Within MACE-MPA-0 (machine-learned potential), an isolated sheet of GeSc2Te4 is found to have a minimum optical phonon frequency ω_min at the Γ point (imaginary modes negative) of 20.20 cm⁻¹.
Within PET-MAD-S 1.6 (machine-learned potential), zirconium titanium nitride (ZrTi3N4) (space group Cmmm, no. 65) (+0.8% isotropic strain within the (001) plane) is found to have an energy relative to the unstrained structure of 1.844 meV/atom and a ⟨σ_∥⟩ (tension positive) of 3.646 GPa.
Within rev-vdW-DF2, tin platinum sulfide (SnPt2S6) (space group P-31m, no. 162) (-2% isotropic strain within the (0001) plane) is found to have a mean atomic volume of 20.6 Å³/atom.
Within GGA-PBEsol, scandium tantalate (space group P-4m2, no. 115) (lattice fixed to that of YTaO4) is found to have a directional harmonic mean hole mass ⟨1/m_h*⟩⁻¹ of 1.498 m₀.